1. α-cristobalite SiO2(101) with 4.9 single silanols per nm², reaction O-Ge(OMe)3* + Te(SiMe3)2 → O-Ge(OMe)2(Te(SiMe3))* + SiMe3(OMe) (ligand swap with a co-reactant; following O-H* + Ge(OMe)4 → O-Ge(OMe)3* + MeOH; the grafted Ge is bonded to one O of the surface), 1.63 nm² cell: HSE06-D3(BJ)//r²SCAN+rVV10 (remark: not checked against measurements) energy of adsorption of the unreacted species (exothermic taken as negative) -0.99 eV, energy of the separated products relative to the separated reactants -1.13 eV, net energy change from isolated reactants to isolated products at the most favorable site examined -1.23 eV, E(adsorbed products before desorption) − E(separated reactants) -1.70 eV, volatile by-product desorption energy 0.57 eV
2. Si(110) surface with each topmost Si atom bonded to one F atom, etch step (*Si)(*SiF)SiF2 + HCl(g) → (*Si)SiClF2 + *SiHF (HCl breaking the Si-Si chain bond; once the site has reacted with 1 F2), 1.25 nm² slab model: rev-vdW-DF2//r²SCAN+rVV10 (remark: not checked against measurements) adsorption energy of the pre-reaction complex (negative if exothermic) -0.23 eV, relative energy of the product (separated reactants = 0) -0.27 eV
3. germanium (100)-(2×1) with a single chlorine on each dimer atom, etch step (*Ge)2(*GeCl)GeCl + Cl2(g) → (*Ge)(*GeCl)GeCl2 + *GeCl (Cl2 breaking the Ge-Ge back bond), A = 1.28 nm² per surface cell: rev-vdW-DF2//r²SCAN+rVV10 (remark: not checked against measurements) adsorption energy of the unreacted molecule (negative = exothermic) -0.17 eV, energy of reaction, separated reactants to product -1.46 eV
4. fluorinated α-Al2O3(0001), with 5.1 terminal F and 5.1 bridging F per nm², etch step *AlF2 + HCl(g) → *AlF2-Cl + H (on 1 O) (HCl splitting its H-Cl bond), 1.37 nm² cell: RPBE//r²SCAN+rVV10 (remark: not checked against measurements) adsorption energy of the pre-reaction complex (negative if exothermic) 0.14 eV, relative energy of the product (separated reactants = 0) 0.20 eV
5. β-phase Si₃N₄(0001) at coverages of 6.0 NH₂ nm⁻² and 6.0 NH nm⁻², reaction N-H* + InEt3 → N-InEt2* + C2H6 (first ligand exchange), lateral cell size 1.50 nm²: RPBE//r²SCAN+rVV10 (remark: not checked against measurements) energy of adsorption of the unreacted species (exothermic taken as negative) 0.21 eV, energy of the separated products relative to the separated reactants -0.36 eV, net energy change from isolated reactants to isolated products at the most favorable site examined 0.00 eV, E(adsorbed products before desorption) − E(separated reactants) -0.17 eV, volatile by-product desorption energy -0.20 eV